Simulation summary

Crystal  Space group  Case  Functional  Remark  Result  observed
AlTlS2 (aluminum thallium sulfide)  P63/mmc, hexagonal  manganese incorporated on the aluminum sublattice, 1 in 8  GGA-PBEsol  doubtful: the moment doesn't fit the electron count, so bands are partly filled on this k-mesh  cell spin magnetic moment 3.807 μB; highest spin magnetic moment among all atomic sites 3.354 μB  -
stannite Cu2ZnGeS4  I-42m, tetragonal  neutral germanium vacancy, 32-atom cell  GGA-PBEsol  -  theoretical largest Eg near the Fermi energy 0.402 eV; theoretical E_gap (HOMO-LUMO) 0.000 eV  undoped Cu2ZnGeS4 (stannite, I-42m): band gap = 2.25 eV (300 K, direct)
intermetallic CoAl5  -  (001)-oriented film, about 13 Å thick ({111} on the underlying cubic axes), with In for the outermost Al  GGA-PBEsol  -  density of states within about 0.2 eV of the Fermi energy 0.560 states/eV per atom  -
tetragonal Pt2Si(101) surface  -  9.9 Å film  r²SCAN  -  density of states within about 0.2 eV of the Fermi energy 0.299 states/eV per atom  -
MgCdZn2O4  Amm2  (010) surface, 7.9 Å film  r²SCAN  -  average nearest-neighbor distance ⟨dNN⟩ 1.910 Å; height difference between the highest and lowest nuclei in the film 6.917 Å; smallest interatomic separation 1.867 Å  -
AlB3N4  -  2D sheet  MACE-MPA-0 (machine-learned potential)  doubtful: the cell and its end members may not have kept one structure  E_mix (reference: BN and AlN sheets of the same type) 200.8 meV/atom  -
intermetallic Ni2Al5(11-20) surface  R-3m, rhombohedral  5.7 Å film  GGA-PBE  -  surface energy γ 1.30 J m-2  -
In5P3As2  I-4m2, tetragonal  silicon incorporated on the indium sublattice (site 2 of 3), 20% Si  LAK  doubtful  cell spin magnetic moment 0.333 μB; highest spin magnetic moment among all atomic sites 0.099 μB  -
In4GaSb2P3  Cm, monoclinic  -  GGA-PBEsol  -  average distance between P and its 4 nearest neighbours 2.535 Å; average distance between Sb and its 4 nearest neighbours 2.757 Å  -
intermetallic WMo  P2/m, monoclinic  -  EAM (force field)  -  volume per atom 15.8 Å^3/atom  -
Li2ZnGeO4(010) surface  C2/m, monoclinic  7.3 Å film  PBE+D3  doubtful: it includes the strain energy of another functional's geometry  surface energy γ 1.70 J m-2  -
InAlO3 (indium aluminum oxide)  R32, rhombohedral  -  GGA-PBEsol  -  heat of formation -2.42 eV/atom  -
Ti3W3Al2C4  P-3m1  -  PET-OMat-S (machine-learned potential)  -  single-crystal elastic constant C44 133.9 GPa  -
Nb3CN2  P-6m2, hexagonal  -  MACE-MPA-0 (machine-learned potential)  -  volume per atom 11.2 Å^3/atom  -
MgSe2 (magnesium selenide)  P63/mmc, hexagonal  bromine incorporated on the selenium sublattice, 1 in 16  rSCAN  -  density of states within about 0.4 eV of the Fermi energy 0.206 states/eV per atom  -
zinc-blende CdO(110) surface  -  7.2 Å film  r²SCAN  -  ionization potential (IP) 5.84 eV  -